With r2SCAN meta-GGA, we obtain for a single F atom inserted into amorphous W₃₆Si₁₄N₅₀ (averaged over structural models) (remark: not checked against measurements; the glass itself settled at a site, which makes this unsure; a most stable site has a host atom moved to another place, and a lower one may have been missed; a cell of the glass isn't fully settled; the settled glass's own saddles weren't calculated, which makes the barrier unsure; an unconverged hop may be higher; a learned potential made the glass) a zero-point correction to the activation energy of diffusion of -0.01 eV.
With rev-vdW-DF2, we obtain for the reaction Mo(N(CH3)2)4* → Mo(CH3NCH2)(N(CH3)2)3* + H* on Si-terminated tetragonal MoSi2(112) a magnitude of the transition state's imaginary frequency (rigid slab) of 765 cm-1, a net Bader charge on the adsorbate in the transition state of -1.06 e and a zero-point correction to the forward barrier of -0.15 eV.
Calculations on titanium atoms randomly occupying tantalum lattice sites in Ta (#229) (N_defects/N_sites = 12.0/100) with GGA-PBEsol yield a shortest distance from Ti to the nearest Ti of 2.82 Å, a shortest distance from Ti to the nearest Ta of 2.80 Å and a shortest distance from Ta to the nearest Ta of 2.78 Å.
With RPBE on rescaled r²SCAN geometries, we obtain for the C_i–S_Ru defect pair in Ru (#194) (96-site supercell, pair distance 4.73 Å, no shared host neighbors, C coordinated to 6 Ru) (remark: not checked against measurements; the interaction reaches far, so further shells and periodic images may matter) a binding energy (positive if they attract) of 0.175 eV.
With PBEsol ΔSCF on r²SCAN geometries, we obtain for Si_Ge–In_Ge in α-Ge (at the measured lattice, charge -1, atom: Ge with 3 Ge at 2.43 Å and 1 In at 2.56 Å, 2.6 Å from the defect) (remark: such values missed their lab check; one k-point can split like atoms by about 0.3 eV; less sure, as charge may have moved towards the hole) a core-level Ge 2p binding-energy shift (relative to the perfect crystal) of -0.55 eV.
With PBEsol (partly with r²SCAN force constants) + T-matrix and Boltzmann transport, we obtain for Feᵢ in monoclinic Ga₂O₃ (1 × 10^20 defects per cm^3, each with charge +3 and 5 unpaired electrons, no scattering by free carriers, mean over crystal directions) (remark: the same calculation in r2SCAN missed its lab check on dopants that give free carriers; the defect's scattering is probably a little low; leaves out scattering by the defect's spin or reorientation; rough, as a distortion around the defect is nearly unstable) a lattice thermal conductivity at 200 K of 15.2 W/(m K), a lattice thermal conductivity at 400 K of 8.61 W/(m K) and a lattice thermal conductivity at 600 K of 6.20 W/(m K).
Calculations on C hopping between interstitial positions in Mo₃Si (#223) (highest saddle point along the three-dimensional migration path, C adjacent to 4 Mo and 1 Si) with r2SCAN meta-GGA yield a shortest C-Mo distance of 1.92 Å, a shortest C-Si distance of 1.96 Å, a distance of C from the nearest ideal Mo site of 1.57 Å and a length of C's hop of 0.99 Å.
Calculations on the recoil ejection of MoF from the surface of F-modified Mo(100) (7.6 F nm⁻² added to the bare surface) (collective kick of the MoF unit (shared ligands in) along the surface normal, outward, 8 Mo–Mo and 1 F–Mo bonds to the surface, Mo at −1.60 Å relative to the highest atom, 0.79 nm² cell, 0 K, one 7.767 eV trajectory) with r²SCAN molecular dynamics yield a force pulling the MoF back (at 15.51 fs) of 4.41 eV/Å, a force pulling the MoF back (at 32.62 fs) of 2.76 eV/Å, a force pulling the MoF back (at 51.42 fs) of 2.17 eV/Å, a force pulling the MoF back (at 73.06 fs) of 1.70 eV/Å, a force pulling the MoF back (at 102.48 fs) of 1.29 eV/Å and a force pulling the MoF back (at 134.8 fs) of 0.93 eV/Å.
Calculations on the band of the bend of CH bonded to two C and two Co (mixed with the bend of NH bonded to C and two Co; bend of CH bonded to two C; the higher in wavenumber of 2 such; one mode per cell) at the reacting site after the step aniline → NHPh* + H* (aniline dissociates at a bond to H) on bare Co(0001) surface (0.8 nm² surface cell) with GGA-PBEsol (remark: not checked against measurements; the product may have lower forms) yield an infrared intensity (per cell, field normal to the surface) of 0.1 km/mol.
With PBE0-D3(BJ)/SMD//B3LYP-D4, we obtain for the aqueous cleavage of the Si-N bond of Si(NH2)2(OH)-N(SiH3)2 (a cluster model of silicon nitride) by HF2⁻ with NH4⁺ (3 further explicit waters, etchant at 1 mol/L, its parts already together, associative path) (remark: this method missed its lab check; the change with temperature is unreliable; probably overstates the barrier, as another protonated group would leave first; another path, with a much lower barrier, may be taken instead; ωB97M-V's Si-N barriers are far below those from measured etch rates) a log10 of the Eyring rate per bond in s⁻¹ (80 °C, 1 mol/L of preassociated etchant) of 1.9.
With ωB97M-V/C-PCM//B3LYP-D4, we obtain for Ga-O bond breaking by HCl(aq) in Ga₂O₃ modeled as a Ga(OH)₂(H₂O)-OGa(OH)₂(H₂O) cluster (extra explicit H2O: 3, etchant: 1 mol/L, preassociated, pathway: metal binds incoming ligand first) (remark: this method missed its lab check; includes the metal's uptake of water; the metal may hold too few waters; forms with a further bridge, which can be much lower, were left out) a Gibbs energy of the reactant complex relative to the separated reactants (25 °C) of -61.3 kJ/mol, a Gibbs energy of the first transition state relative to the separated reactants (Ga-Cl forms and H transfer, 25 °C) of -52.8 kJ/mol and a Gibbs energy of the product complex relative to the separated reactants (25 °C) of -52.9 kJ/mol.
Calculations on the elementary step CH₃F* + * → CH₃* + F* on NiAl(100) with Al termination with harmonic transition-state theory on r²SCAN+rVV10//rev-vdW-DF2 (remark: the same calculation in rev-vdW-DF2 missed its lab check on barriers; a structure isn't fully relaxed; the program warned about an electronic state) yield a log10 of the forward rate constant in s⁻¹ (200 °C) of 11.2, a log10 of the forward rate constant in s⁻¹ (300 °C) of 11.6, a log10 of the forward rate constant in s⁻¹ (400 °C) of 11.9, a log10 of the backward rate constant in s⁻¹ (300 °C, per site at unit coverages) of -17.5 and a log10 of the reaction probability per collision from the gas (300 °C) of 0.0.